RPBE//rev-vdW-DF2 gives the elementary step *SiFN(CH3)2 → *SiN(CH3)2 + *F on the Ni/Si-terminated (010) facet of NiSi in the cell setting with b < a < c (remark: not checked against measurements) a ΔE of reaction with adsorbates at infinite separation of 0.17 eV.
r²SCAN-D4/SMD//B3LYP-D4 gives the aqueous cleavage of the Si-O bond of Si(OH)2-O in the ring Si(OH)2O(SiH2O)3 (a cluster model of SiO2) by F⁻ with NH4⁺ (with 3 extra water molecules treated explicitly, 1 mol L⁻¹ preassembled etchant, via an associative pathway) (remark: this method missed its lab check; the change with temperature is unreliable) a log10 of the reaction rate per bond in 1/s from the Eyring equation at 80 °C with the preassociated etchant complex at 1 M of 3.1.
HSE06 on r²SCAN geometries gives an O atom (bonded to 2 In and 2 Ga; 3.77 Å from the defect) at interstitial H (charge -1; as a hydroxyl; nearest metals Ga at 2.3 Å, In at 2.4 Å, Ga at 2.6 Å, In at 2.6 Å and In at 3.4 Å) in amorphous In-Ga oxide (In:Ga = 3:1) (remark: such values missed their lab check; a learned potential made the glass; it may ionize in a larger cell; metals trap two of the electrons, and in HSE06 such forms are almost never as stable as charge +1) an electric quadrupole coupling constant C_Q of the O-17 nucleus of 3.27 MHz.
r²SCAN+rVV10 predicts that NO adsorbed on hydroxylated wurtzite ZnO(0001) with 5.6 bridging OH per nm² (molecular adsorption, coverage 0.92 nm⁻²) (remark: a self-trapped state could be lower; the gap nearly closes, so it's sensitive to the cell and method; the slab has an unscreened polarization field; a bond of the surface opens) has a ΔEc,nl on adsorption (nonlocal dispersion term) of -0.15 eV, a ΔZPE_ads of 0.10 eV and a highest harmonic wavenumber of the adsorbate of 1531 cm^-1.
HSE06 ΔSCF on r²SCAN+rVV10 geometries predicts that an F atom (bonded to C; one of 3 alike) of intact adsorbed CF3COOH on bare monoclinic HfO2(-111) (coverage 0.76 per nm²) (remark: not checked against measurements; at best metastable, as a reacted form is lower; a bond of the surface opens) has a F 1s BE shift (reference: F attached to C in CF3COOH vapor) of -1.73 eV.
optB86b-vdW on r²SCAN geometries gives a substitutional potassium atom in elemental ruthenium (P63/mmc) (remark: not checked against measurements) a solution energy of K relative to bulk K of 6.31 eV.
PBEsol ΔSCF on r²SCAN+rVV10 geometries predicts that a Cl atom (in ClH2Si; bonded to Si) of reacted SiH2Cl2 (split into ClH2Si (on N) and Cl (on Si)) on adsorbate-free β-Si3N4(10-10) (adsorbed at an areal density of 0.76/nm²) (remark: its lab check passed, but had no case like this; other products may be lower) has a Cl 2p3/2 binding energy (referenced to the vacuum level of the adsorbate-free surface, calibrated to one measured line) of 205.40 eV.
HSE06 on r²SCAN geometries gives an O atom (bonded to 1 Ga and 3 Zn; 2.58 Å from the defect) at an O vacancy holding two H (charge 0; as two H on metals; the missing O was bonded to 4 Zn; nearest metals Zn at 2.0 Å, Zn at 2.1 Å, Zn at 2.4 Å, Zn at 2.8 Å and Zn at 2.9 Å) in a-Ga-Zn-O (cation ratio Ga:Zn = 1:5) (remark: such values missed their lab check; a learned potential made the glass; includes a lasting rearrangement of the glass) an electric quadrupole coupling constant C_Q of the O-17 nucleus of 3.01 MHz.
harmonic transition-state theory on RPBE//rev-vdW-DF2 gives the surface reaction Si2H6_ad → SiH3SiH2_ad + H_ad on Si-terminated NbSi2(10-12) in the presence of 9.1 coadsorbed Cl per nm² (1.53 nm² surface supercell) (remark: the layer has a lower arrangement that the search missed; the surface itself rearranges; counts from the reactant's rearranged layer; the top may be too high, as its layer is in a higher form than the reactant's; the search may have missed a lower arrangement of the layer; may include a further rebuilding of the surface; the barrier may be far too high, as the top wasn't joined to the reactant; getting through the layer probably has a higher barrier; no saddle, as the path falls straight to the products) a log₁₀ of the reaction probability per gas-surface collision at 300 °C, without blocking by the layer of -22.4.
DFT (r2SCAN) predicts that nitrogen at the oxygen position in rock-salt magnesium monoxide (net spin moment: 1 μB for charge 0, 0 μB for charge -1) (remark: such values missed their lab check) has an E_rel (q = 0, from the q = -1 geometry) of 1.16 eV, a Huang–Rhys factor for lattice relaxation after the charge-state change -1 → 0, evaluated in charge state 0 of 17, an effective phonon energy ħΩ in charge state 0, along the 0/-1 configuration coordinate of 62 meV, an E_rel (q = -1, from the q = 0 geometry) of 1.25 eV, a Huang–Rhys factor for lattice relaxation after the charge-state change 0 → -1, evaluated in charge state -1 of 17 and an effective phonon energy ħΩ in charge state -1, along the 0/-1 configuration coordinate of 65 meV.
ωB97M-V//r²SCAN+rVV10 predicts that SiMe2(NMe2)2 adsorbed on amorphous Al2O3 with 7.2 F per nm² (molecular adsorption, coverage 0.90 nm⁻²) (remark: not checked against measurements; one small patch, and a learned potential made the glass; the surface is metastable, as it has a lower form) has a binding energy to the surface (negative if bound) of -2.20 eV.
rev-vdW-DF2 predicts that the reaction Rh(CH2CHCH2)(CO)2* → Rh(CO)2* + CH2CHCH2* on Rh(211) precovered with 7.5 O per nm² (1.07 nm² cell) (remark: this method missed its lab check on clean surfaces' barriers; the layer rearranges into a higher form than its reference, and a lower one may exist; it binds differently on the clean surface; the clean surface's value is doubtful) has a transition-state destabilization relative to the clean surface, both energies referenced to the gas (positive = less stable) of 2.10 eV.
r²SCAN+rVV10 gives the ligand transfer F* + AlCl(CH3)2 → Cl* + AlF(CH3)2, which hands Cl to a top Zr atom (originally bonded to 5 F and 3 O; already with 2 Cl in place of as many F) on fluorinated monoclinic ZrO2(-111) surface at a F coverage of 18.0 nm⁻² (surface unit cell of 1.33 nm²) (remark: the ligand ends on another atom; the starting surface has a lower form; the surface is metastable, as it has a lower form) a Cl-Zr distance after reaction between the atoms meant to be bonded of 4.33 Å.
hybrid DFT (HSE06) predicts that a boron-site vacancy complexed with a nitrogen-on-boron antisite defect in h-boron nitride (at the measured lattice, charge +1, spin 1, about C2v symmetry, nucleus: N with 1 N at 1.39 Å and 2 B at 1.47 to 1.48 Å, 1.39 Å from the atom with the most spin, mean of 2 alike) has a smallest-magnitude principal value of the ¹⁴N hyperfine tensor of -2.84 MHz, a ¹⁴N HFC principal value Aii (second largest in magnitude) of -3.30 MHz, a largest-magnitude principal component of the nitrogen-14 hyperfine interaction of 4.92 MHz and a core spin-polarisation contribution to the ¹⁴N Fermi contact term of -2.28 MHz.
DFT (PBEsol) predicts that migration of the bromine interstitial in bromellite (beryllium monoxide) (path: the lowest for long-range travel within one plane, charge +1) (remark: a rival form or path lies close; not checked against measurements) has an activation volume for migration (positive when the barrier increases with pressure) of -0.9 Å³, a dE_m/dε for in-plane biaxial strain, (001) plane (ε > 0 in tension) of -13 meV/%, a min. dE_m/dε over orientations (uniaxial stress ∥ [100], tensile ε > 0) of -59 meV/% and an upper limit over orientations of the slope of hopping barrier versus tensile strain, uniaxial loading along [100] of 25 meV/%.
LAK on r²SCAN geometries gives an In atom (bonded to 6 O; 2.75 Å from the defect) at interstitial H (charge -1; as a hydroxyl; nearest metals Zn at 2.5 Å, In at 2.5 Å, Zn at 2.5 Å, Zn at 2.6 Å and In at 2.7 Å) in amorphous In-Ga-Zn-O (In:Ga:Zn = 2:1:3) (remark: such values missed their lab check, which had only other elements; a learned potential made the glass; it may ionize in a larger cell; metals trap two of the electrons, and in HSE06 such forms are almost never as stable as charge +1; the sign means little, as η is near 1) a ¹¹⁵In quadrupolar coupling constant C_Q of 212 MHz.
BEEF-vdW on rev-vdW-DF2 geometries predicts that an ordered monolayer of the amine C10H6F17N (R-NH2 → RNH2*, R = 1H,1H,2H,2H-perfluorodecyl) on clean Ir(111) (2.24 molecules/nm², 1 per cell) (remark: not checked against measurements) has a bare-substrate work function of 5.72 eV.
r²SCAN on r²SCAN+rVV10 geometries gives a substrate-free Hf0.5Zr0.5O2 film with a thickness of 6 cation layers, cut parallel to the (100) plane of the polar Pca21 crystal (P ∥ c, alternating Hf/Zr planes, 1×2 supercell, unpassivated, 2 Sm_Hf + 1 V_O per 51 Å² cell, dopants in the topmost cation layer of the face with the lower pre-doping vacuum level) (remark: the same calculation in r2SCAN+rVV10 missed its lab check; the doped film is only metastable; the doped film is only metastable with the dopants in the middle; includes a rearrangement of a face with the dopants in the middle) an energy of segregation from the centre of the film (negative if favourable) of -0.715 eV per Sm.
PBE0-D3(BJ)/SMD//B3LYP-D4 gives the aqueous cleavage of the Si-H bond of Si(OH)3-H by F⁻ with NH4⁺ (with 3 extra water molecules treated explicitly, 1 mol L⁻¹ preassembled etchant, via an associative pathway) (remark: this method missed its lab check; the change with temperature is unreliable) a log10 of the reaction rate per bond in 1/s from the Eyring equation at 80 °C with the preassociated etchant complex at 1 M of 1.1.
RPBE//r²SCAN+rVV10 predicts that the reaction AsH2C(CH3)3(g) + Cl* → AsHC(CH3)3* + HCl(g) (exchange with a surface group; the molecule's H atom bonds to the surface group's Cl atom, and the rest of the molecule stays on the surface) at a surface Ga atom on otherwise uncovered (110) surface of GaAs (neighbouring As capped by H, 1.35 nm² simulation cell) (remark: not checked against measurements; no saddle was found) has an activation energy from the adsorbed state of 1.20 eV.
HSE06 ΔSCF gives a Zr atom (bonded to 7 O at 2.01 to 2.60 Å; 3.0 Å from the defect's centre; 0.8 Å into the amorphous ZrO2 from the interface) at an O vacancy (charge 0; 2.8 Å into the amorphous ZrO2 from the interface) in a stack of a-ZrO2-coated a-SiO2 (remark: atoms' shifts narrowly missed their lab check; one small model of the interface; includes a wider rearrangement of the stack; atoms move off their sites) a Zr 3d core-level shift with respect to the mean binding energy in the interior of a-ZrO2 without the defect of -2.06 eV.
r²SCAN+rVV10 gives the band of the Mo-O stretch of O bonded to Mo (the higher in wavenumber of 2 such; one mode per cell) at the reacting site after the step O-SiMe3* + MoO2Cl2 → O-MoO2Cl* + SiMe3Cl (earlier: SiMe3(NMe2) binds at O-H and loses NMe2 as HNMe2) on α-cristobalite SiO2(101) with 4.9 single silanols per nm² (1.6 nm² cell) (remark: such values missed their lab check in r2SCAN+rVV10; the product may have lower forms) a vibrational frequency in the harmonic approximation of 1015 cm^-1 and a harmonic freq. (deuterated, H → D) of 1012 cm^-1.
r²SCAN + T-matrix and Boltzmann transport gives titanium at the boron position in cubic boron monoarsenide (F-43m) (1 × 10²⁰ defects per cm³ in the -1 charge state, 2 unpaired spins each, titanium displaced to an interstitial-like position next to its vacated site, excluding scattering by free carriers) (remark: this method missed its lab check on dopants that give free carriers; leaves out scattering by the defect's spin or reorientation) a LTC at 300 K with the defect modelled solely by its mass difference ΔM of 404 W/(m·K) and a lattice thermal conductivity at 300 K with defect scattering from force-constant changes only of 94.0 W/(m·K).
B3LYP-D4/C-PCM with 12 explicit outer waters predicts that aqueous-phase [Co(C7H5O2)(H2O)5]+ (octahedral, quartet, ligand bound by 1 carboxyl O; ligand, in any protonation state: benzoate) has an average bond distance between Co and the carboxyl O of the ligand of 2.113 Å, a ⟨r(Co–OH2)⟩ of 2.142 Å, a no. of H-bonds donated to outer H₂O of 9 and a number of hydrogen bonds accepted from outer-sphere water molecules of 6.
ωB97M-V/SMD//B3LYP-D4 with no outer waters predicts that aqueous-phase [Ca(C6H5O2)(H2O)5]+ (pentagonal bipyramidal, singlet, ligand bound by 1 phenolic O and 1 phenolic OH, protonated at coordinated phenolic O; ligand, in any protonation state: catecholate) has a Ca IAO atomic charge of 1.77 e, a ligand IAO charge, catecholate of -0.90 e, a mean IAO partial charge on the H₂O ligands of 0.03 e and a highest IAO charge on any H atom of 0.430 e.
r²SCAN+rVV10 predicts that Ba/Zr co-doped SrTiO3 perovskite (4 Ba replacing Sr and 4 Zr replacing Ti per 8 f.u.) (SG P1, 1 SQS cell, unstressed) (remark: not checked against measurements) has a fractional contribution of oxygen to the valence band edge of 0.97, a Ti character of the CBM of 0.81, a Zr character of the CBM of 0.09 and an O character of the CBM of 0.08.
DFT (r2SCAN) predicts that a Zn atom (bonded to 4 O at 1.93 to 2.05 Å) in a-Ga-Zn-O (cation ratio Ga:Zn = 5:1) (quenched sample no. 4, free of defects) (remark: such values missed their lab check; a learned potential made the glass) has a nuclear quadrupole coupling constant C_Q of ⁶⁷Zn of -9.7 MHz and an EFG asymmetry parameter η of 0.49.
r²SCAN-D4//ωB97X-D3(BJ) predicts that the ligand-exchange pathway from HfHF3 + BH3 to HfH2F2 + BH2F in the gas phase (remark: not checked against measurements) has a reaction enthalpy ΔHr (298 K) of 85.9 kJ/mol.
PBEsol ΔSCF on r²SCAN+rVV10 geometries predicts that a surface Mo atom (bonded to 10 Mo, and to Si of the adsorbate; 0.1 Å above the adsorbate-free surface's top heavy atom) beside intact adsorbed SiH3 on clean Mo(110) (adsorbed at an areal density of 0.89/nm²) (remark: its lab check passed, but had no case like this; at best metastable, as a reacted form is lower) has a Mo 3d5/2 BE (vs. EF, one-point calibration to experiment) of 227.65 eV and a Mo 3d5/2 chemical shift referenced to the substrate's own Mo 3d5/2 line of -0.25 eV.
TASK gives an Al dangling bond (backed by three N) with Si in place of the Al near the interface of Si3N4 on the polar faces of Al0.25Ga0.75N (0.7 Å into the Al0.25Ga0.75N from interface 1, the metal face, (0001), of Al0.25Ga0.75N against Si3N4) (remark: one site in one model; the defect moves or rebonds away from this site; the same calculation in HSE06 missed its lab check) an Et − Ev (+2/+1), Al0.25Ga0.75N of 1.76 eV.
DD-PBE0 gives interstitial F in amorphous Ga-Zn oxide (Ga:Zn = 1:2) (at a site where it rests at charge -1 as a fluoride ion, with F bonded to Zn at 2.04 Å, Zn at 2.11 Å, Zn at 2.14 Å, Fermi level at the conduction band minimum, against ½F2) (remark: a learned potential made the glass; not checked against measurements; one site in one model) an E^f (q = -1) of -4.14 eV.
DD-r²SCAN predicts that interstitial H next to interstitial N in wurtzite GaN (P63mc) (net spin 1 μB at charge +1 and 0 μB at charge 0) (remark: from an extrapolated curve; such barriers missed their lab check, and real ones can be far lower) has a classical h⁺ capture barrier (CCD curve crossing, q_initial = 0) of 0.27 eV.